At the DFT-r2SCAN level, rhombohedral N$_{4}$NaZr$_{3}$ (R-3m) shows a net magnetization of 0.0 μ_B/atom. According to DFT-r2SCAN, rhombohedral C$_{2}$Ta$_{3}$ (R-3m) has a net magnetization of 0.0 μ_B/atom. At the r2SCAN+U level, monoclinic La$_{5}$O$_{12}$V$_{2}$ (C2) (remark: the magnetic order is undecided) shows a net magnetization of 0.1 μ_B/atom. At the DFT-r2SCAN level, tetragonal Ag$_{3}$BaSi (P4/nmm) shows a net magnetization of 0.0 μ_B/atom. According to r2SCAN+rVV10, tetragonal Ag$_{3}$SbTe$_{4}$ (I-42m) has a net magnetization of 0.0 μ_B/atom. At the DFT-r2SCAN level, tetragonal Pt$_{2}$SrZn$_{9}$ (I4$_{1}$/amd) shows a net magnetization of 0.0 μ_B/atom. At the DFT-r2SCAN level, rhombohedral MoO$_{6}$V$_{3}$ (R32) (remark: the magnetic order is undecided) shows a net magnetization of 0.4 μ_B/atom. At the r2SCAN+rVV10 level, LiRh2Zn3 (Cmmm) shows a net magnetization of 0.0 μ_B/atom.